First-principles data

[HSE06+D3] Cs6OSe2 (P-3m1): theoretical smallest direct gap = 3.23 eV, mass density = 5.01 g/cm3, ΔE vs. competing phases = -13 meV/atom
[DFT-HSE06] Ca2 H7 Rh1 (Fm-3m, #225): theoretical smallest direct gap = 1.80 eV